First-principles data

Formula  Space group  Theory  Lowest photon energy with direct absorption coefficient α_dir ≥ 1 μm⁻¹ [eV]  Theoretical absorption onset energy minus bandgap [eV]  Lowest photon energy with direct absorption coefficient α_dir ≥ 10 μm⁻¹ [eV]  α_dir(589 nm) [per μm]  Limiting efficiency of a 0.5-micrometre-thick solar cell based on the direct absorption spectrum [%]
RaAu2F12  P-4m2  r2SCAN+rVV10 shifted to the HSE06 gap  4.20  0.17  4.40  0.00  0.0